DFT results

Calculations on an O atom (bonded to 3 Ga; 3.38 Å from the defect) at interstitial H (charge -1; as a hydroxyl; nearest metals Ga at 2.3 Å, Ga at 2.5 Å, Ga at 2.6 Å, Ga at 2.7 Å and Ga at 2.7 Å) in In-Ga-O in the amorphous phase (In:Ga at. ratio 1:5) with LAK on r2SCAN geometries (remark: such values missed their lab check; a learned potential made the glass; metals trap two of the electrons, and in HSE06 such forms are almost never as stable as charge +1; includes a lasting rearrangement of the glass) yield a C_Q(¹⁷O) of 5.69 MHz.